Calculated properties

Formula & System & Method & Remark & Result \\
\hline
silylated SiO$_{2}$ (α-cristobalite, (101) face) with 2.4 –OSi(CH₃)₃ and 2.4 residual OH per nm² & Si atom (in F3Si; bonded to 3 F, and to C of the surface) of reacted SiF4 (split into CH3F3Si (with CH3 from the slab, with no bond to the surface) and F (on Si)), 0.61 nm⁻² coverage & r²SCAN ΔSCF on r²SCAN+rVV10 geometries & its lab check passed, but had no case like this; one of several forms of this termination; other products may be lower & silicon 2p3/2 ionisation energy referred to the adsorbate-free surface's vacuum level after calibration against a single measured line 108.77 eV; Si 2p3/2 chemical shift referenced to the substrate's own Si 2p3/2 line 0.92 eV; Si 2p3/2 BE shift from the substrate line (initial-state part only) 0.25 eV; ΔBE_final(Si 2p3/2) vs. substrate peak 0.67 eV \\
adsorbate-free Si(100) with buckled Si-Si dimers in a p(2×2) arrangement & surface Si atom (bonded to 3 Si, and to Si of the adsorbate; 0.2 Å below the adsorbate-free surface's top heavy atom) beside reacted SiMe3F (split into C3H9Si (on Si) and F (on Si)), 0.85 nm⁻² coverage & HSE06 ΔSCF on r²SCAN+rVV10 geometries & its lab check passed, but had no case like this; other products may be lower & silicon 2p3/2 ionisation energy referred to the adsorbate-free surface's vacuum level after calibration against a single measured line 104.21 eV; Si 2p3/2 chemical shift referenced to the substrate's own Si 2p3/2 line -0.08 eV \\